Calculated properties

Calculations on a single absorbed water molecule in amorphous InGaZnO4 (as H2O or 2 OH) (averaged over void-adjacent sites) with HISS (remark: a learned potential made the glass; not checked against measurements, and a related check on crystals missed) yield an energy change on splitting the molecule into two hydroxyl groups of -0.40 eV. Calculations on the gas-phase reaction RuCl2 → RuCl + Cl with a collision-limit estimate on ωB97M(2)//PBE0-D3(BJ) (remark: not checked against measurements; spin-orbit coupling is treated only roughly) yield a log10 of the upper-bound first-order rate constant (s⁻¹) in the high-pressure limit at 200 °C of -27.4, a log10 of the upper-bound first-order rate constant (s⁻¹) in the high-pressure limit at 300 °C of -19.7 and a log10 of the upper-bound first-order rate constant (s⁻¹) in the high-pressure limit at 400 °C of -14.3. With transition-state theory on r2SCAN+rVV10, we obtain for SnCl4 adsorbed on amorphous SiO2 surface bearing 4.1 OH groups per nm² (lateral cell area 1.45 nm², under 10 Pa of gas) (remark: not checked against measurements; one patch of a glass that a learned potential made; the slab has a lower form) a base-10 logarithm of the equilibrium fractional coverage of the intact adsorbate at 250 °C, without reactions of -6.4. Calculations on AlMe3 adsorbed on bare bixbyite In2O3(111) (undissociated, 0.56 molecules/nm²) with HSE06-D3//r2SCAN+rVV10 (remark: not checked against measurements; counts from the monomer, though the vapour can be largely dimers; at best metastable, as a reacted form is lower in r2SCAN+rVV10) yield an energy of adsorption, negative when adsorption is favorable of -2.53 eV. With optB86b-vdW, we obtain for a PtSe2 bilayer with antiparallel layers shifting laterally from AbC AcB to AbC BaC stacking order (strain: -4% biaxial, stacking order: bottom → top, anions: uppercase) (remark: not checked against measurements; sensitive to the choice of valence shells) a binding energy per area between adjacent layers of 23.23 meV/Å², an interlayer slip barrier of 21.98 meV per unit cell, an interlayer sliding barrier per unit area of 2.001 meV/Å² and a theoretical shear strength for interlayer slip of 497 MPa. With CCSD(T)//ωB97X-D3(BJ), we obtain for the gas-phase dissociation FeI2(CO) → FeI2 + CO (remark: not checked against measurements) a bond dissociation energy at 0 K of 0.58 eV. With HSE06, we obtain for F on O's site in amorphous Ga2O3 (at an O site originally bonded to Ga at 1.81 Å, Ga at 1.89 Å, Ga at 1.90 Å) (remark: a learned potential made the glass; not checked against measurements; one site in one model; the ion has left its site, so it's more like an interstitial near a neutral vacancy) a transition level (+/−) below Ec of 0.21 eV. With optB88-vdW//rev-vdW-DF2, we obtain for the surface reaction cyclo[C(CHCH3)CHCH(O)CHCH](ads) → cyclo[C(CCH3)CHCH(O)CHCH](ads) + H(ads) on Ru(10-11) (remark: not checked against measurements) a surface reaction energy ΔE, each adsorbate in its own cell of -0.13 eV. With RPBE//r2SCAN+rVV10, we obtain for the reaction H2O → OH* + H* (dissociative adsorption) on bare W(110) (1.13 nm² cell) (remark: not checked against measurements) an E_ads before reaction (negative = bound) of -0.32 eV, an E_rxn (product vs. separated reactants) of -1.29 eV and a reaction energy relative to the separated reactants, product at the best site found of -1.35 eV. Calculations on substitutional Be on the In site at the (111) intrinsic stacking fault in InSb (indium(III) antimonide) (F-43m) (defect charge of -1) with r2SCAN (VASP) yield a net atomic charge of Be from Bader analysis, site nearest the fault plane of 1.4 e, a d_min(Be–Sb) at the site closest to the fault plane of 2.528 Å, an off-center displacement of Be at the site closest to the fault plane of 0.01 Å, a net atomic charge of Be from Bader analysis, far from the fault of 1.4 e, a shortest Be–Sb bond length far from the fault of 2.526 Å and an off-site shift Δr(Be) at a site remote from the fault of 0.01 Å. With rev-vdW-DF2, we obtain for the reaction CH3O* → CH3* + O* on Si-terminated ZrSi2(021) (axes c < a < b) (remark: not checked against measurements) a surface reaction energy ΔE, each adsorbate in its own cell of -1.37 eV. With r2SCAN, we obtain for migration of the Si_{Nb}–V_{Nb} pair in Nb (niobium metal) (Im-3m) (path: the lowest for long-range travel) (remark: an unconfirmed saddle; the same calculation in PBEsol missed its lab check) a migration volume (positive if pressure raises the barrier) of 2.6 Å3, a dE_m/dε for in-plane biaxial strain, (110) plane (ε > 0 in tension, min. over orientations) of -26 meV/%, a rate of change of the diffusion barrier with equibiaxial tensile strain in the (110) plane, highest value over orientations of 0 meV/% and a dE_m/dε (uniaxial stress ∥ [100], tensile ε > 0) of -8 meV/%. Calculations on a Zn atom (bonded to 4 O; 3.75 Å from the defect) at an O vacancy (charge +2; the missing O was bonded to 1 Ga and 3 Zn; nearest metals Zn at 2.1 Å, Ga at 2.3 Å, Zn at 2.5 Å, Zn at 2.6 Å and Zn at 3.1 Å) in amorphous In-Ga-Zn oxide (In:Ga:Zn = 1:3:6) with r2SCAN (remark: such values missed their lab check; a learned potential made the glass; includes a lasting rearrangement of the glass) yield a zinc-67 quadrupolar coupling C_Q of 32.7 MHz and a quadrupolar asymmetry parameter ηQ of 0.79. With ωB97X-D3(BJ), we obtain for gaseous NiOBr (name: bromooxonickel) a distance between Ni and O of 1.640 Å, a distance between Ni and Br of 2.233 Å and a θ(Br–Ni–O) of 179 °. Calculations on Mn at the Σ5 (210)[001] symmetric tilt grain boundary in bcc Mo (one solute atom per 0.89 nm²) with RPBE (remark: only its sign in r2SCAN was checked against measurements; the fracture surfaces are metastable) yield a Rice-Wang change in cleavage work per impurity atom (negative when embrittling), impurity left in place on cleavage of -0.29 eV. With one-shot HSE06 on r2SCAN+rVV10 orbitals and geometries, we obtain for an unsupported 6-cation-layer Hf0.5Zr0.5O2 (001) slab cleaved from the tetragonal P42/nmc phase (Miller indices referred to a 3.6 × 3.6 × 5.2 Å cell, alternating Hf and Zr planes, under -1.5% biaxial strain, clean surfaces) (remark: not checked against measurements; the k-mesh can miss a band edge) an average ionization potential of the two surfaces of 8.59 eV, an electron affinity referenced to the mean vacuum level of the two surfaces of 3.14 eV and a theoretical energy band gap (counting any surface states) of 5.45 eV. With HSE06, we obtain for an O vacancy in amorphous In-Ga-Zn oxide (In:Ga:Zn = 3:2:1) (174-atom sample no. 3) (remark: a learned potential made the glass; not checked against measurements; corrected for the glass's own relaxation) a macroscopic migration barrier, highest saddle on the easiest long-range path minus deepest-site energy, q = +2 of 1.19 eV. With RPBE, we obtain for Al (aluminum) (Fm-3m) (fully relaxed (110)[001] shear deformation) (remark: not checked against measurements; in r2SCAN an instability sets in before the peak) an engineering shear strain γm corresponding to the stress maximum of 29.6 %. Calculations on a gain peak (mostly the O-H stretch of weakly hydrogen-bonded OH bonded to two Al) in the infrared difference spectrum (after less before, reacting groups only, field normal to the surface, 20 cm-1 line width) of the step O-H* + MoF6 → O-MoF5* + HF on OH-terminated α-Al2O3(0001) with 15.3 bridging OH nm⁻² (1.4 nm² surface cell) with r2SCAN+rVV10 (remark: not checked against measurements; the product may have lower forms) yield an increase in IIR per cell, reported as one line of the same peak amplitude of 51 km/mol. Calculations on one W atom on free-standing pristine monolayer 1H-MoSe2 with RPBE on r2SCAN+rVV10 geometries (remark: the same calculation in r2SCAN+rVV10 missed its lab check; the top is a crossing of two electronic states) yield a ΔETS for atom permeation, referenced to the gas-phase atom of -0.81 eV. Calculations on polar orthorhombic (Pca21) ZrO2 with uncompensated vacancies on 3.12% of the O sites ((001) film at 0% biaxial strain, Zr32O62 cell, single domain, axis 1 the long one and 3 along the polarization as counted from fluorite) with LDA (remark: not checked against measurements) yield a C44 of 86 GPa, a C55 of 94 GPa and a C66 of 131 GPa. Calculations on the aqueous conversion of [Ti(C3H6NO2)(OH)3(H2O)] (distorted octahedral, singlet, ligand bound by 1 amine N and 1 carboxyl O) to [Ti(C3H6NO2)(OH)3] (trigonal bipyramidal, singlet, ligand bound by 1 amine N and 1 carboxyl O) (balanced by liquid water; ligand, in any protonation state: L-alaninate) with ωB97M-V/SMD//B3LYP-D4 with no outer waters (remark: not checked against measurements) yield a ΔG° at 25 °C of 6.6 kJ mol⁻¹. With optB88-vdW//rev-vdW-DF2, we obtain for an atomic H adsorbate on the Al termination of RuAl(100) after preadsorption of F to an areal density of 14.9 atoms/nm² (supercell area of 1.07 nm²) (remark: the same calculation in rev-vdW-DF2 missed its lab check on clean surfaces; the surface itself rearranges) a ΔEf (vs. H2(g)) of -0.38 eV and a ΔΔE_ads vs. clean surface (positive = weaker binding) of -0.13 eV. With HSE06 on r2SCAN geometries, we obtain for a Ga atom (bonded to 4 O; 3.75 Å from the defect) at an O vacancy holding two H (charge +2; as one H on metal and a hydroxyl; the missing O was bonded to 3 In and 1 Ga; nearest metals Ga at 1.7 Å, In at 2.3 Å, In at 2.6 Å, In at 2.9 Å and In at 3.3 Å) in amorphous In-Ga-Zn-O (In:Ga:Zn = 3:1:1) (remark: such values missed their lab check; a learned potential made the glass) a ⁷¹Ga C_Q of 15.2 MHz. Calculations on the gas-phase ion-pair formation e⁻ + SiH(NCO) → SiH⁺ + NCO⁻ + e⁻ with ωB97M-V//ωB97X-D3(BJ) (remark: not checked against measurements) yield a thermochemical threshold Eth(0 K) of 8.99 eV. With HSE06-D3(BJ)//r2SCAN+rVV10, we obtain for the reaction Cl* + SiHCl3 → H* + SiCl4 on Si0.5Ge0.5(100)-(2×1) with the dangling bond of each dimer atom saturated by one Cl (surface cell area 1.22 nm²) (remark: r2SCAN+rVV10 missed its lab check on barriers; one random arrangement of the alloy) an activation barrier from the adsorbed state of 1.75 eV and a transition-state energy relative to the separated reactants of 1.39 eV. With transition-state theory on r2SCAN+rVV10, we obtain for the reaction Ru(C6H6)(chd) → Ru(C6H6)* + chd (Ru(C6H6)(chd) = (benzene)(1,3-cyclohexadiene)ruthenium) at a full inhibitor layer of acetic acid (bound by AcOH + NH2* → C2H3O2* + NH3; 4.3 per nm²), less one molecule per cell, on amorphous Si3N4 with 4.3 NH2 and 4.3 NH per nm² (1.16 nm² cell, gas at 10 Pa) (remark: not checked against measurements; from a constrained structure, not a true saddle; its edge-sharing tetrahedra may be unusually reactive; one patch of a glass that a learned potential made; the constraint may raise the top; the slab has a lower form; with estimated vibrations) a log10 A (s⁻¹), reaction from the adsorbed state, 250 °C of 13.3 and a common logarithm of the forward reaction rate coefficient (per second, from the adsorbed state) at 250 °C of -20.1. Calculations on a pair of neutral P and V atoms in vacuum (lowest-energy state found, zero impact parameter, as a function of c.m. collision energy) with scalar-relativistic PBE0 (remark: not checked against measurements) yield a r_min at 1 eV of 1.631 Å, a r_min at 3 eV of 1.553 Å, a r_min at 10 eV of 1.391 Å, a r_min at 30 eV of 1.165 Å, a r_min at 100 eV of 0.915 Å and a r_min at 300 eV of 0.687 Å. Calculations on 4H-SiC (P63mc) with Ge on 2.08% of the Si sites (1.0×10²¹ cm⁻³) (periodic array of neutral dopants, site beside 4 C (hexagonal), at the undoped r2SCAN lattice, site symmetry 3m, no spin-orbit coupling) with r2SCAN (remark: the same calculation in HSE06 missed its lab check; another form is close in energy, and other methods may prefer it) yield a theoretical dopant-induced band-gap change ΔEg between host-derived band edges of 0.012 eV. With rev-vdW-DF2, we obtain for cyclo[C(CH2CH3)(SiH)CHCHCHCH] adsorbed on Ni/Si-terminated NiSi(010) (axes b < a < c) (remark: this method missed its lab check) a formation energy w.r.t. CH4(g) + SiH4(g) + H2(g) of 4.74 eV. With B3LYP-D4/C-PCM with no outer waters, we obtain for Hg(C2H3N3)(H2O)5²⁺ (aq) (octahedral, singlet, ligand bound by 1 ring N, protonated at ring N; ligand, in any protonation state: 1,2,4-triazole) a length of the bond between Hg and the ring N of the ligand of 2.183 Å, a shortest Hg–OH2 bond length of 2.290 Å and a longest Hg–water bond distance of 2.622 Å. With PBEsol + Boltzmann transport with a constant mean free path, we obtain for Au2Na (Fd-3m) (r2SCAN-relaxed structure) (remark: not checked against measurements) an orbital MR (B ⊥ I, Bλ = 100 T nm, three-axis average) of 1.2 %, an orbital MR (B ⊥ I, Bλ = 1000 T nm, three-axis average) of 43 %, an orbital Δρ/ρ (B ∥ I, three-axis average, Bℓ = 100 T nm) of 0.52 % and an orbital Δρ/ρ (B ∥ I, three-axis average, Bℓ = 1000 T nm) of 26 %.